First-principles data

| Compound | Symmetry | System | Theory | Remark | Result |
|---|---|---|---|---|---|
| hexagonal YZnGe (yttrium zinc germanide) | P6₃/mmc, No. 194 | In(Zn) center, 25% In doping | LDA | - | DOS near E_F (about ±0.4 eV) 0.332 states/eV per atom |
| Sc3RuRh2Ga3 | P-62m | neutral Ga-on-Rh antisite, 27-atom cell | HSE03 | - | DOS near E_F (about ±0.4 eV) 0.551 states/eV per atom |
| Sc8Ir2Cu3AuIn2 | Pm | - | GGA-PBEsol | - | DOS near E_F (about ±0.4 eV) 0.648 states/eV per atom; largest normal-mode wavenumber at the simulation cell's Brillouin-zone center 265.8 cm^-1; Sc₄IrCu₂In–Sc₄IrAu₂In mixing energy (R-3m endmembers as reference) 0.694 meV/atom |
| hexagonal intermetallic Zr₆NiGa₂ | P-62m, No. 189 | neutral Va(Zr) center (14-fold site), 27-atom supercell | r2SCAN+rVV10 | - | DOS near E_F (about ±0.4 eV) 0.991 states/eV per atom |
| monoclinic intermetallic Ca₆MgGa | C2/m, No. 12 | - | r²SCAN | - | DOS near E_F (about ±0.4 eV) 0.786 states/eV per atom |
| tetragonal MgLu₂Ge₂ (magnesium lutetium germanide) | P4/mbm, No. 127 | - | r²SCAN | - | DOS near E_F (about ±0.4 eV) 0.249 states/eV per atom |
| ZrTaMo2S8 | P-6m2 | - | HSE06+D3(BJ) | - | DOS near E_F (about ±0.4 eV) 0.209 states/eV per atom |
| tetragonal intermetallic SrGa₆ | P4/mmm, No. 123 | Si(Ga) center (3-fold site), site fraction 1/24 | r2SCAN+SOC | - | DOS near E_F (about ±0.4 eV) 0.263 states/eV per atom |
| tetragonal intermetallic HfZrSn | P4/nmm, No. 129 | - | r²SCAN | - | DOS near E_F (about ±0.4 eV) 0.744 states/eV per atom |
| NbIrCo4 | F-43m | - | HSE | doubtful: the cells may be in different spin or electronic states, so their differences needn't come from the stated change | DOS near E_F (about ±0.4 eV) 0.451 states/eV per atom; degree of spin polarisation around E_F -74.52 % |
| trigonal Hf₃Zr₃NiSb₂ (hafnium zirconium nickel antimonide) | P31m, No. 157 | neutral Zr(Hf) center, 27-atom supercell | GGA-PBEsol | - | DOS near E_F (about ±0.4 eV) 0.730 states/eV per atom |
| orthorhombic HfSnS₂Te₂ | Imma, No. 74 | Bi(Te) center, site fraction 1/8 | rev-vdW-DF2 | - | DOS near E_F (about ±0.4 eV) 0.275 states/eV per atom |
| tetragonal CaRuPtSi₂ (calcium ruthenium platinum silicide) | I-4m2, No. 119 | - | rMS-RPBEl | - | DOS near E_F (about ±0.4 eV) 0.331 states/eV per atom |
| Hf2Pd9Bi | P4/mmm | neutral Hf-on-Pd antisite (site 2 of 4), 24-atom cell | r²SCAN | - | DOS near E_F (about ±0.4 eV) 0.598 states/eV per atom |
| tetragonal intermetallic Hf₃In₄ | P4/mbm, No. 127 | Sc(Hf) center (10-fold site), site fraction 1/12 | GGA-PBEsol | - | DOS near E_F (about ±0.4 eV) 0.662 states/eV per atom |
| fcc Pd | - | As(Pd) center, site fraction 1/27 | optB88-vdW | - | DOS near E_F (about ±0.4 eV) 1.616 states/eV per atom |
| L12 AuCu3 | Pm-3m | Ag substituting for Cu, 1 in 24 | LDA | - | DOS near E_F (about ±0.4 eV) 0.289 states/eV per atom |
| rhombohedral ScZr₃O (scandium zirconium oxide) | R-3m, No. 166 | W(Zr) center, site fraction 1/21 | GGA-PBEsol | - | DOS near E_F (about ±0.4 eV) 0.977 states/eV per atom |
| hexagonal intermetallic YAg₆Al₄ | P-6m2, No. 187 | In(Ag) center (11-fold site), site fraction 1/18 | GGA-PBEsol | doubtful | DOS near E_F (about ±0.4 eV) 0.272 states/eV per atom |
| δ-AuSn | P6₃/mmc, No. 194 | - | SCAN | - | DOS near E_F (about ±0.4 eV) 0.325 states/eV per atom |
| cubic intermetallic ScTaFe₄ | F-43m, No. 216 | neutral Fe(Sc) center, 24-atom supercell | GGA-PBEsol | - | DOS near E_F (about ±0.4 eV) 1.048 states/eV per atom; degree of spin polarisation around E_F -18.05 %; net μ_spin per cell 25.4 Bohr magnetons; maximum spin magnetic moment on a single atom 2.427 Bohr magnetons |
| tetragonal intermetallic Ta₆Mo | I4/mmm, No. 139 | Sn(Ta) center (site 2 of 3), site fraction 1/30 | TM | - | DOS near E_F (about ±0.4 eV) 1.051 states/eV per atom |
| tetragonal intermetallic Nb₂VMo₅ | I4/mmm, No. 139 | Ta(Nb) center, 12.5% Ta doping | HSE | - | DOS near E_F (about ±0.4 eV) 0.490 states/eV per atom |
| rhombohedral intermetallic MgCo₄Ga₃ | R-3m, No. 166 | - | GGA-PBEsol | - | DOS near E_F (about ±0.4 eV) 0.523 states/eV per atom |
| orthorhombic intermetallic CaTi₃Bi₄ | Fmmm, No. 69 | Zr(Ca) center, site fraction 1/4 | r2SCAN+rVV10 | - | DOS near E_F (about ±0.4 eV) 0.469 states/eV per atom |
| monoclinic intermetallic La₃Rh₇Au₂ | C2/m, No. 12 | neutral Va(Rh) center (6-fold site), 36-atom supercell | GGA-PBEsol | - | DOS near E_F (about ±0.4 eV) 0.804 states/eV per atom |
| rhombohedral intermetallic Ag₃Al₄ | R3m, No. 160 | Hg(Al) center (site 4 of 4), site fraction 1/16 | SCAN | - | DOS near E_F (about ±0.4 eV) 0.262 states/eV per atom |
| tetragonal intermetallic Sc₁₂GaAl₃ | P4/mmm, No. 123 | neutral Va(Al) center (site 2 of 2), 32-atom supercell | r²SCAN | - | DOS near E_F (about ±0.4 eV) 1.429 states/eV per atom |
| monoclinic BaSb₃ (barium antimonide) | C2/m, No. 12 | P(Sb) center (3-fold site), site fraction 1/24 | optB88-vdW | - | DOS near E_F (about ±0.4 eV) 0.197 states/eV per atom |
| TiAl3-type VPt₃ | - | Sc(Pt) center (site 2 of 2), site fraction 1/27 | GGA-PBEsol | - | DOS near E_F (about ±0.4 eV) 0.892 states/eV per atom; degree of spin polarisation around E_F 19.48 %; net μ_spin per cell 4.422 Bohr magnetons; maximum spin magnetic moment on a single atom 0.624 Bohr magnetons |
| cubic intermetallic CrPt₇ | Fm-3m, No. 225 | Fe(Pt) center (next to 12 Pt), 14.3% Fe doping | HSE12 | - | DOS near E_F (about ±0.4 eV) 0.418 states/eV per atom; degree of spin polarisation around E_F 30.32 %; net μ_spin per cell 9.958 Bohr magnetons; maximum spin magnetic moment on a single atom 3.877 Bohr magnetons |
| tetragonal In₅Ga₃Te₈ (indium gallium telluride) | I4/mmm, No. 139 | neutral Hᵢ center, 32-atom supercell | LDA | - | DOS near E_F (about ±0.4 eV) 0.392 states/eV per atom |